Simulation summary

- rutile TiO₂–HfO₂ with (110) superlattice ordering, 1 and 1 cation planes in turn, stress-free, space group Pm: DFT (PBEsol) (remark: not checked against measurements) minimum Γ-point optical phonon wavenumber (24-atom cell, without LO/TO splitting) 20 cm-1, max. optical phonon freq. at Γ (24-atom cell, no NAC) 825 cm-1
- rutile TiO₂ with 1 Mg_Ti and 1 V_O per 12-f.u. cell, lowest arrangement found, stress-free, space group Pm: DFT (PBEsol) (remark: not checked against measurements) minimum Γ-point optical phonon wavenumber (35-atom cell, without LO/TO splitting) 36 cm-1, max. optical phonon freq. at Γ (35-atom cell, no NAC) 858 cm-1
- rutile TiO2 with 1 Ba for Ti and 1 O vacancy in 8 formula units, lowest arrangement found, stress-free, space group Cm: DFT (PBEsol) (remark: not checked against measurements; the rutile cell is partly reconstructed) minimum Γ-point optical phonon wavenumber (23-atom cell, without LO/TO splitting) 53 cm-1, max. optical phonon freq. at Γ (23-atom cell, no NAC) 860 cm-1
- rutile-structured TiO₂, (100) film strained 50% of the way to the lattice of IrO2, space group Pnn2: DFT (PBEsol) (remark: not checked against measurements; functionals give different space groups) minimum Γ-point optical phonon wavenumber (24-atom cell, without LO/TO splitting) 66 cm-1, max. optical phonon freq. at Γ (24-atom cell, no NAC) 810 cm-1
- rs-MgO (16-f.u. supercell, 5 Mg replaced with Be), one quasi-random cell, stress-free, space group P1: DFT (PBEsol) (remark: not checked against measurements) minimum Γ-point optical phonon wavenumber (32-atom cell, without LO/TO splitting) 126 cm-1, max. optical phonon freq. at Γ (32-atom cell, no NAC) 1032 cm-1
- F-substituted anatase TiO₂ with 4 F on the O sublattice and 1 vacancy on the Ti sublattice per 16 f.u., lowest arrangement found, stress-free, space group C2: DFT (PBEsol) (remark: not checked against measurements) minimum Γ-point optical phonon wavenumber (47-atom cell, without LO/TO splitting) 70 cm-1, max. optical phonon freq. at Γ (47-atom cell, no NAC) 821 cm-1
- Sr₃Hf₂O₇ in the Ruddlesden-Popper structure, (001) film at +2% biaxial strain, space group Cmc21: DFT (PBEsol) (remark: not checked against measurements) minimum Γ-point optical phonon wavenumber (24-atom cell, without LO/TO splitting) 65 cm-1, max. optical phonon freq. at Γ (24-atom cell, no NAC) 768 cm-1
- rutile-structured TiO₂, (101) film strained 25% of the way to the lattice of MoO2, space group P1: DFT (PBEsol) (remark: not checked against measurements; its symmetry isn't settled) minimum Γ-point optical phonon wavenumber (24-atom cell, without LO/TO splitting) 13 cm-1, max. optical phonon freq. at Γ (24-atom cell, no NAC) 784 cm-1
- rutile-structured TiO₂ with Dy-for-Ti and F-for-O substitutions (1 and 1, respectively, per 8-f.u. supercell), lowest arrangement found, stress-free, space group Cm: DFT (PBEsol) (remark: not checked against measurements) minimum Γ-point optical phonon wavenumber (24-atom cell, without LO/TO splitting) 36 cm-1, max. optical phonon freq. at Γ (24-atom cell, no NAC) 808 cm-1
- (111) superlattice composed of the perovskites SrTiO₃ and SrSnO₃, 1 and 1 cation planes in turn, stress-free, space group P21/c: DFT (PBEsol) (remark: not checked against measurements) minimum Γ-point optical phonon wavenumber (40-atom cell, without LO/TO splitting) 70 cm-1, max. optical phonon freq. at Γ (40-atom cell, no NAC) 776 cm-1
- Ruddlesden-Popper Sr₃Ti₂O₇ with 1 Sr replaced by K and 1 Ti replaced by Ta per 2 formula units, lowest arrangement found, stress-free, space group Amm2: DFT (PBEsol) (remark: not checked against measurements; its symmetry isn't settled; a negative frequency is imaginary) minimum Γ-point optical phonon wavenumber (24-atom cell, without LO/TO splitting) -20 cm-1, max. optical phonon freq. at Γ (24-atom cell, no NAC) 877 cm-1
- rs-MgO (16-f.u. supercell, 2 Mg replaced with Be), one quasi-random cell, (111) film at 0% biaxial strain, space group Cm: DFT (PBEsol) (remark: not checked against measurements) minimum Γ-point optical phonon wavenumber (32-atom cell, without LO/TO splitting) 197 cm-1, max. optical phonon freq. at Γ (32-atom cell, no NAC) 843 cm-1
- (La, Al) co-substituted perovskite SrTiO₃ (1 La on Sr sites and 1 Al on Ti sites per 4 formula units), lowest arrangement found, (001) film clamped to the lattice of SrVO3, space group P2: DFT (PBEsol) (remark: not checked against measurements; for one orientation of the dopants) minimum Γ-point optical phonon wavenumber (20-atom cell, without LO/TO splitting) 51 cm-1, max. optical phonon freq. at Γ (20-atom cell, no NAC) 816 cm-1
- Ge-doped anatase TiO₂ (7 Ge replacing Ti per 8 f.u.), one quasi-random cell, stress-free, space group P-42m: DFT (PBEsol) (remark: not checked against measurements) minimum Γ-point optical phonon wavenumber (24-atom cell, without LO/TO splitting) 89 cm-1, max. optical phonon freq. at Γ (24-atom cell, no NAC) 808 cm-1
- rutile TiO₂–SiO₂ with (100) superlattice ordering, 5 and 1 cation planes in turn, stress-free, space group P2/m: DFT (PBEsol) (remark: not checked against measurements) minimum Γ-point optical phonon wavenumber (36-atom cell, without LO/TO splitting) 76 cm-1, max. optical phonon freq. at Γ (36-atom cell, no NAC) 848 cm-1
- Lu-doped rutile TiO₂ with 1 Lu replacing Ti and 1 interstitial H per 8 formula units, lowest arrangement found, stress-free, space group P1: DFT (PBEsol) (remark: not checked against measurements) minimum Γ-point optical phonon wavenumber (25-atom cell, without LO/TO splitting) 57 cm-1, max. optical phonon freq. at Γ (25-atom cell, no NAC) 3273 cm-1